Computed values

ferroelectric orthorhombic HfO2, pair made of a F-for-O substitution and a vacant O site (F_{O}–Va_{O}), charge 0, spin 1/2, on the O site with 3 Hf at a mean 2.10 Å and the O site with 4 Hf at a mean 2.18 Å, about C1 symmetry, nucleus: Hf with 6 O at 2.09 to 2.23 Å, 3.33 Å from the atom with the most spin by DD-PBE0 on HSE06 geometries (remark: the electron may be partly the host's own) -> spin density integrated over the atom's Voronoi cell 0.155 electrons
zinc-blende AlP in F-43m, Pd on Al's site by HSE06 hybrid DFT -> d_min(Pd–P), q = +1 2.32 Å, off-center displacement of Pd (charge state +1) 0.24 Å, d_min(Pd–P), q = 0 2.35 Å, off-center displacement of Pd (charge state 0) 0.13 Å, d_min(Pd–P), q = -1 2.36 Å, off-center displacement of Pd (charge state -1) 0.16 Å
diffusion of the interstitial C along the coincidence interface of C54 TiSi2(001) with two sheets of graphene, matched at 1:4 surface cells, rotated by 0.1°, graphene strained by -2.8% and -3.4%, with a the shortest axis and c the longest by rev-vdW-DF2 (remark: the same calculation in r2SCAN missed its lab check; an idealized interface; some host atoms leave their sites in the lowest form) -> E_seg relative to the same defect in bulk TiSi2 (negative = bound) -1.42 eV
rock salt Al0.67Sc0.33N with As on 8.33% of the anion sites, stress-free, one quasi-random Al32Sc16N44As4 cell by r²SCAN+rVV10 (remark: not checked against measurements) -> unit-cell edge length a 4.351 Å
reaction Rh(hfac)(CO)2(g) + 2 HCOOH(g) → Rh(s) + CF3CHO(g) + 7 CO(g) + 1/2 H2(g) + 3 HF(g), hfac: hexafluoroacetylacetonate by r²SCAN+rVV10//rev-vdW-DF2 (remark: this method missed its lab check, putting depositions too far uphill) -> ΔE_elec of reaction 6.75 eV, free energy change of the reaction at 200 °C, 1 bar of each gas -0.21 eV, free energy change of the reaction at 300 °C, 1 bar of each gas -1.51 eV, free energy change of the reaction at 400 °C, 1 bar of each gas -2.80 eV
hydroxylated wurtzite ZnO(10-10) with 3.0 on-top OH, 3.0 μ-OH and 3.0 H2O per square nanometre, surface O atom (bonded to H and Zn, and to In of the adsorbate; accepting an H bond from O; 0.1 Å above the adsorbate-free surface's top heavy atom) beside the adsorbed product of the step O-H* + InMe3 → O-InMe2* + CH4, adsorbed at a surface density of 0.75 × 10¹⁴ per cm² by HSE06 ΔSCF on r²SCAN+rVV10 geometries (remark: its lab check passed, but had no case like this; the product may have lower forms) -> binding energy E_b of the oxygen 1s level with respect to the vacuum level of the surface without adsorbates (calibrated to one measured line) 536.61 eV, oxygen 1s core-electron binding energy shift (ΔCEBE) from the same level in the substrate 1.66 eV
wurtzite AlN in No. 186, pair made of a Hf-for-Al substitution and a H interstitial defect (Hf_{Al}–H_{i}), charge +1, spin 1/2, about Cs symmetry, nucleus: Al with 4 N at 1.88 to 1.90 Å, 3.91 Å from the atom with the most spin, mean of 2 alike by PBEsol on HSE06 geometries (remark: this charge is never the stable one; the isotropic part lacks core polarization) -> ²⁷Al isotropic hyperfine coupling constant 27.6 MHz, ²⁷Al dipolar hyperfine coupling b (A_∥ = a_iso + 2b) 3.19 MHz
Mo1 P1 in No. 187, In interstitial defect (In_{i}) by r2SCAN meta-GGA (remark: not checked against measurements; it pushes an atom of P off its site) -> dissolution energy of In, referenced to bulk In 7.84 eV
polar orthorhombic (Pca21) HfO2 with Sc on 6.25% of the cation sites and compensating vacancies on 1.56% of the O sites, (111) film at -1% biaxial strain, one quasi-random Hf30Sc2O63 cell, uniform polarization reversal through the tetragonal structure by r²SCAN+rVV10 -> V_TS per cation 32.81 Å^3, calculated E_gap (at the transition state) 4.5 eV
In1 P1 in No. 216, ordered substitutional alloy with Te occupying 1/8 of the P sites, cell formula In8P7Te, SG F-43m, charge 0, tensile axis [111], other σ_ij = 0 by RPBE -> true tensile stress at 15% strain 7.19 GPa, true tensile stress at 16.2% strain 7.06 GPa, true tensile stress at 17.5% strain 6.61 GPa
monoclinic (P21/c) HfO2 with N on 3.12% of the anion sites and F on 3.12% of the anion sites, unstrained Hf32O60N2F2 supercell by r2SCAN meta-GGA (remark: not checked against measurements) -> relative energy (polar Pca2_1 phase = 0) -68.6 meV per formula unit
thermal ALD of Co on Co(0001) from Co(EtCp)2, then O2, then CH3OH, doses: 10 Pa for 2 s then 100 Pa for 10 s then 100 Pa for 10 s, with 5 s purges by a mean-field microkinetic model on r²SCAN+rVV10//rev-vdW-DF2 (worse than guessing on published processes) (remark: this model missed its lab check; the model has no sink for the precursor's carbon, so any that stays limits growth; saturation is unsure, as dense layers rebuild the surface) -> ALD window lower temperature limit, 50–400 °C scan 175 °C